Computed values

1. H in Rh–10 ppm Ir at 135 °C and +1 GPa: VASP (PBEsol) (remark: positive pressure is hydrostatic tension) migration energy 0.547 eV, trap binding energy E$_{b}$ -0.00733 eV, log10 of the apparent diffusion coefficient in m²/s -13.06, log₁₀ of the apparent Sieverts' constant K$_{S}$ in mol/(m³·√Pa) -1.16
2. H in Sc-doped Mo (10000 ppm Sc, 150 °C): VASP (PBEsol) migration energy 0.112 eV, trap binding energy E$_{b}$ 0.278 eV, log10 of the apparent diffusion coefficient in m²/s -10.45
3. H dissolved in Pd with a vacancy fraction of 10 ppm under +0.8 GPa at T = 250 °C: VASP (PBEsol) (remark: positive pressure is hydrostatic tension) migration energy 0.311 eV, trap binding energy E$_{b}$ 0.180 eV, log10 of the apparent diffusion coefficient in m²/s -9.480
4. H in Cu–50 ppm Ti at 141 °C and −1.5 GPa: our DFT code (LDA) (remark: positive pressure is hydrostatic tension) migration energy 0.418 eV, trap binding energy E$_{b}$ 0.120 eV, log10 of the apparent diffusion coefficient in m²/s -11.42, log10 of the permeability P in mol m^-1 s^-1 Pa^-0.5 -14.13